{"compound": "Ru(OH)* dissociation to RuO* + H* at the (10-15) surface of ruthenium", "method": "harmonic transition-state theory on r2SCAN+rVV10//rev-vdW-DF2", "remark": "the same calculation in rev-vdW-DF2 missed its lab check on barriers", "log₁₀ of the forward rate constant k_f (s⁻¹) at 200 °C": 2.6, "log₁₀ of the forward rate constant k_f (s⁻¹) at 300 °C": 4.5, "log₁₀ of the forward rate constant k_f (s⁻¹) at 400 °C": 5.8, "log10 of the reverse rate constant in s⁻¹ at 300 °C, per site at unit coverages": -0.1}
{"compound": "CHNH2* dissociation to CHNH* + H* at the (111) surface of copper", "method": "harmonic transition-state theory on rev-vdW-DF2", "remark": "this method missed its lab check on barriers", "log₁₀ of the forward rate constant k_f (s⁻¹) at 200 °C": 3.3, "log₁₀ of the forward rate constant k_f (s⁻¹) at 300 °C": 5.0, "log₁₀ of the forward rate constant k_f (s⁻¹) at 400 °C": 6.2, "log10 of the reverse rate constant in s⁻¹ at 300 °C, per site at unit coverages": 5.3}
{"compound": "MoO(OH)Br2* → MoOBr2* + OH* on Mo(110)", "method": "harmonic transition-state theory on optB88-vdW//rev-vdW-DF2", "remark": "the same calculation in rev-vdW-DF2 missed its lab check on barriers; further bonds break past the saddle", "log₁₀ of the forward rate constant k_f (s⁻¹) at 200 °C": 3.9, "log₁₀ of the forward rate constant k_f (s⁻¹) at 300 °C": 5.6, "log₁₀ of the forward rate constant k_f (s⁻¹) at 400 °C": 6.7, "log10 of the reverse rate constant in s⁻¹ at 300 °C, per site at unit coverages": 4.8}
{"compound": "splitting of surface-bound RhF into adsorbed rhodium and fluorine atoms on Rh(111)", "method": "harmonic transition-state theory on r2SCAN+rVV10//rev-vdW-DF2", "remark": "the same calculation in rev-vdW-DF2 missed its lab check on barriers; the slab's lower magnetic state isn't used", "log₁₀ of the forward rate constant k_f (s⁻¹) at 200 °C": 5.2, "log₁₀ of the forward rate constant k_f (s⁻¹) at 300 °C": 6.5, "log₁₀ of the forward rate constant k_f (s⁻¹) at 400 °C": 7.4, "log10 of the reverse rate constant in s⁻¹ at 300 °C, per site at unit coverages": 11.3}
{"compound": "the reaction MoO(OH)* → MoO2* + H* on Si-terminated tetragonal MoSi2(112)", "method": "harmonic transition-state theory on RPBE//rev-vdW-DF2", "log₁₀ of the forward rate constant k_f (s⁻¹) at 200 °C": 3.7, "log₁₀ of the forward rate constant k_f (s⁻¹) at 300 °C": 5.2, "log₁₀ of the forward rate constant k_f (s⁻¹) at 400 °C": 6.3, "log10 of the reverse rate constant in s⁻¹ at 300 °C, per site at unit coverages": -0.3}
{"compound": "loss of one H atom from adsorbed CH3C(CH2)NCCHN to the Al/Co-terminated CoAl(110) surface, leaving CH3C(CH)NCCHN* and H*", "method": "harmonic transition-state theory on rev-vdW-DF2", "remark": "this method missed its lab check on barriers", "log₁₀ of the forward rate constant k_f (s⁻¹) at 200 °C": 11.6, "log₁₀ of the forward rate constant k_f (s⁻¹) at 300 °C": 12.0, "log₁₀ of the forward rate constant k_f (s⁻¹) at 400 °C": 12.2, "log10 of the reverse rate constant in s⁻¹ at 300 °C, per site at unit coverages": 7.8}
{"compound": "the reaction CC(O)CC(CF2)O* → CCCC(CF2)O* + O* on Al-terminated θ-CuAl2(001)", "method": "harmonic transition-state theory on RPBE//rev-vdW-DF2", "remark": "the surface itself rearranges; only an estimate, as no saddle converged", "log₁₀ of the forward rate constant k_f (s⁻¹) at 200 °C": 7.6, "log₁₀ of the forward rate constant k_f (s⁻¹) at 300 °C": 8.6, "log₁₀ of the forward rate constant k_f (s⁻¹) at 400 °C": 9.3, "log10 of the reverse rate constant in s⁻¹ at 300 °C, per site at unit coverages": -7.6}
{"compound": "decomposition of AlH(CH3)2F* to Al(CH3)2F* + H* over aluminum-terminated RuAl(100) with preadsorbed fluorine (13.0 atoms/nm²)", "system": "1.07 nm² cell", "method": "harmonic transition-state theory on rev-vdW-DF2", "remark": "this method missed its lab check on clean surfaces' barriers; the surface itself rearranges; the layer rearranges into a higher form than its reference, and a lower one may exist; no saddle, and the path may rise further", "log₁₀ of the forward rate constant k_f (s⁻¹) at 200 °C": 6.6, "log₁₀ of the forward rate constant k_f (s⁻¹) at 300 °C": 7.8, "log₁₀ of the forward rate constant k_f (s⁻¹) at 400 °C": 8.6}
{"compound": "reaction Ir(acac)* + H* → Ir* + Hacac* on Ir(211)", "system": "Hacac: acetylacetone (enol), acac: acetylacetonate", "method": "harmonic transition-state theory on optB88-vdW//rev-vdW-DF2", "remark": "the same calculation in rev-vdW-DF2 missed its lab check on barriers; a much lower path may exist; DFT didn't follow the whole path", "log10 k_fwd (s⁻¹ per site, unit coverages) at 200 °C": 1.5, "log10 k_fwd (s⁻¹ per site, unit coverages) at 300 °C": 3.6, "log10 k_fwd (s⁻¹ per site, unit coverages) at 400 °C": 5.0, "log10 of the reverse rate constant in s⁻¹ at 300 °C, per site at unit coverages": 8.6}
{"compound": "reaction Ti(N(CH3)2)2(NH)Cl2* → Ti(N(CH3)2)2Cl2* + NH* on N/Ti-terminated TiN(100)", "method": "harmonic transition-state theory on optB88-vdW//rev-vdW-DF2", "remark": "the same calculation in rev-vdW-DF2 missed its lab check on barriers", "log₁₀ of the forward rate constant k_f (s⁻¹) at 200 °C": -9.7, "log₁₀ of the forward rate constant k_f (s⁻¹) at 300 °C": -5.7, "log₁₀ of the forward rate constant k_f (s⁻¹) at 400 °C": -2.9, "log10 of the reverse rate constant in s⁻¹ at 300 °C, per site at unit coverages": 2.4}
{"compound": "the reaction cyclo[CH(SiH3)CHCHCHCH]* → (Cp)* + SiH3* on Si-terminated IrSi(011) (axes b < a < c)", "method": "harmonic transition-state theory on r2SCAN+rVV10//rev-vdW-DF2", "remark": "the same calculation in rev-vdW-DF2 missed its lab check on barriers; a much lower path may exist; it probably has a faster way to split", "log₁₀ of the forward rate constant k_f (s⁻¹) at 200 °C": -9.7, "log₁₀ of the forward rate constant k_f (s⁻¹) at 300 °C": -5.9, "log₁₀ of the forward rate constant k_f (s⁻¹) at 400 °C": -3.2, "log10 of the reverse rate constant in s⁻¹ at 300 °C, per site at unit coverages": -14.9, "log10 of the probability of reaction per surface impingement from the gas at 300 °C": -7.0}
{"compound": "SiH2I2(a) → SiHI2(a) + H(a) step on the C49-TiSi2(021) slab terminated by Si (bulk cell with a < c < b)", "method": "harmonic transition-state theory on r2SCAN+rVV10//rev-vdW-DF2", "remark": "the same calculation in rev-vdW-DF2 missed its lab check on barriers; it probably has a faster way to split; the saddle is mainly another motion than the bond's breaking; further bonds break past the saddle", "log₁₀ of the forward rate constant k_f (s⁻¹) at 200 °C": 10.5, "log₁₀ of the forward rate constant k_f (s⁻¹) at 300 °C": 10.8, "log₁₀ of the forward rate constant k_f (s⁻¹) at 400 °C": 11.0, "log10 of the probability of reaction per surface impingement from the gas at 300 °C": -2.1}
{"compound": "elementary step SiCl2OC(CH3)(CHC(CH3)(O))* → SiClOC(CH3)(CHC(CH3)(O))* + Cl* over the Si-terminated CoSi2(111) slab", "method": "harmonic transition-state theory on r2SCAN+rVV10//rev-vdW-DF2", "remark": "the same calculation in rev-vdW-DF2 missed its lab check on barriers", "log₁₀ of the forward rate constant k_f (s⁻¹) at 200 °C": 9.9, "log₁₀ of the forward rate constant k_f (s⁻¹) at 300 °C": 10.4, "log₁₀ of the forward rate constant k_f (s⁻¹) at 400 °C": 10.8, "log10 of the reverse rate constant in s⁻¹ at 300 °C, per site at unit coverages": 10.5}
{"compound": "SiBrI* → SiBr* + I* on the Si-terminated tetragonal WSi2(112) surface", "method": "harmonic transition-state theory on r2SCAN+rVV10//rev-vdW-DF2", "remark": "the same calculation in rev-vdW-DF2 missed its lab check on barriers; the saddle is mainly another motion than the bond's breaking", "log₁₀ of the forward rate constant k_f (s⁻¹) at 200 °C": 11.4, "log₁₀ of the forward rate constant k_f (s⁻¹) at 300 °C": 11.5, "log₁₀ of the forward rate constant k_f (s⁻¹) at 400 °C": 11.6, "log10 of the reverse rate constant in s⁻¹ at 300 °C, per site at unit coverages": 8.5}